First-principles data

TiSi2 in Fddd, free-standing 1.24 nm thick (010) film, with a the shortest axis and c the longest, 18 atomic layers, both faces Si-terminated and cut 0.72 Å above the next Ti layer, with 4.9 N atoms/nm² adsorbed in an ordered layer on the top face, 300 K, current along [100] / r²SCAN (remark: not checked against measurements; partly reconstructed from the ideal cut) / ballistic conductance per width: 6.85 G₀/nm / ballistic conductance per cross-sectional area: 0.430 ×10¹⁵ S/m² / ratio to the bulk's ballistic conductance per area: 0.642 / ratio to the bulk's conductivity (at the same constant relaxation time): 0.447 / ratio to the clean film's ballistic conductance (along the same crystal direction): 0.742
ScAl in Pm-3m, free-standing 3.02 nm thick (111) film, 31 atomic layers, both faces Al-terminated, 300 K, current along [1-21] / r²SCAN (remark: not checked against measurements) / ballistic conductance per width (Fermi level shifted by -0.2 eV): 9.93 G₀/nm / ballistic conductance per width (Fermi level shifted by -0.1 eV): 9.47 G₀/nm / ballistic conductance per width (Fermi level shifted by +0.1 eV): 10.4 G₀/nm / ballistic conductance per width (Fermi level shifted by +0.2 eV): 11.3 G₀/nm
Al$_3$Ti in #139, substrate-free layer, 1.83 nm thick, parallel to the (112) plane, D0₂₂ (tI8) phase, 8-atomic-layer film, temperature 300 K, current flowing along [11$\bar{1}$] / PBEsol on rescaled r2SCAN geometries (remark: not checked against measurements; functionals differ widely on its moments) / ballistic conductance per width: 8.67 G₀/nm / ballistic conductance per cross-sectional area: 0.368 ×10¹⁵ S/m² / ratio to the bulk's ballistic conductance per area: 0.715 / ratio to the bulk's conductivity (at the same constant relaxation time): 0.443
Ta$_2$N in #164, substrate-free layer, 0.47 nm thick, parallel to the (01$\bar{1}$1) plane, [11$\bar{2}$$\bar{3}$] transport at 300 K, 6 atomic layers, two Ta-terminated surfaces with an as-cut outer Ta–N interlayer distance of 0.18 Å / RPBE on rescaled r2SCAN geometries (remark: not checked against measurements) / ballistic conductance per width: 4.37 G₀/nm / ballistic conductance per cross-sectional area: 0.718 ×10¹⁵ S/m² / ratio to the bulk's ballistic conductance per area: 0.856 / ratio to the bulk's conductivity (at the same constant relaxation time): 0.443